Computed values

formula  symmetry  method  net magnetization [μB per atom]
La2ON  R-3m  r2SCAN  0.00
Ba3Ti3O6(BO3)2  P-62m  HSE06  0.00